Computed values

crystal; system; method; remark; shortest Br–Al bond length between adsorbate and surface [Å]
atomic bromine adsorbed on the Al-terminated (110) surface of Al3Ta with 9.3 preadsorbed carbon atoms per nm²; 1.4 nm² of surface per periodic cell; rev-vdW-DF2; "the surface itself rearranges; the layer has a lower arrangement that the search missed; the search may have missed a lower arrangement of the layer; may include a further rebuilding of the surface"; 2.49